Calculated properties

Within GGA-PBEsol, a neutral vacant Sn site (next to 3 Ag, 3 Pd and 6 Sn) in PdAg5Sn2 (P3m1, trigonal) (32-atom cell) is found to have a density of states within about 0.4 eV of the Fermi level of 0.359 states/eV per atom. A neutral vacant As site in BaHfAs2 (R-3m, rhombohedral) (28-atom cell) was studied in r2SCAN+SOC, where its density of states within about 0.4 eV of the Fermi level equals 0.325 states/eV per atom. Within HSE, the (11-20) face of MgCd3STe3 (R3m, rhombohedral) (6.7 Å film) is found to have an electron affinity of 3.50 eV. Within DFT-LDA, ZnCu (Fd-3m, cubic) is found to have a calculated band gap of 0.00 eV. In the lab, ZnCu (Pm-3m) shows a band gap of 0 eV (metallic, no gap). The (101) face of AcZnAsO (P4/nmm, tetragonal) (11.3 Å film) was studied in HSE, where its calculated smallest direct gap equals 1.556 eV. Nb substituting for Ti (7-fold site) in Ti5Se4 (I4/m) (1 in 15) was studied in r²SCAN, where its density of states within about 0.4 eV of the Fermi level equals 0.689 states/eV per atom. Within HSE12s, an ultrathin sheet of Be2H3BO5 (P1, triclinic) (2 layers) (remark: doubtful) is found to have a work function of 1.89 eV. A (110)-oriented slab of Nb8Mo (about 14 Å thick) was studied in HSE, where its work function equals 4.67 eV. Within HSE, a neutral Pt-on-Ni antisite (site 1 of 2) in PtNi6Ge (P-6m2) (24-atom cell) (remark: doubtful: the cells may be in different spin or electronic states, so their differences needn't come from the stated change) is found to have a density of states within about 0.4 eV of the Fermi level of 0.330 states/eV per atom, a spin polarisation near the Fermi level of -24.45 %, a net spin moment of the cell of 13.22 μB and a largest spin moment on one atom of 0.854 μB. Within PET-OMat-S (machine-learned potential), a neutral Au-on-Y antisite (8-fold site) in Y3RuAu2 (P4/mmm, tetragonal) (24-atom cell, from the pure elements) is found to have a defect formation energy of 1.07 eV. Within MACE-MPA-0 (machine-learned potential), Sr2In2Al (C2/m, monoclinic) (remark: without LO-TO splitting) is found to have a top optical phonon of 210 cm-1. Within r²SCAN, Ba2Rh (P-3m1, trigonal) is found to have a density of states within about 0.4 eV of the Fermi level of 0.602 states/eV per atom.